Simulation summary

Calculations on the (011) surface plane of triclinic Fe7Al12 in P-1 with PBEsol yield a surface energy per unit area of 2.1 J/m^2.
Calculations on the (10-14) surface plane of rhombohedral AlTiN2 in R-3m with r2SCAN yield a work function φ of 2.7 eV.